compound	space group	functional	resistivity–mean free path product along the worst axis [×10⁻¹⁶ Ω m²]
La2Ga3Al3	P-6m2	DFT (r2SCAN)	41.0